compound  system  functional  mean d_N-Ta to the surface prior to the kick [Å]  q(N) of the kicked atom (Bader partitioning, before recoil) [e]  mean Bader charge on the bonded Ta neighbors before the kick [e]
bare θ-TaN(0001), ending in Ta  recoil ejection of N from the surface, kick along the outward normal to the N atom, which has 6 N-Ta bonds to the surface and lies 1.47 Å below the highest atom, 0.89 nm² cell at 0 K  r²SCAN  2.23  -1.59  1.20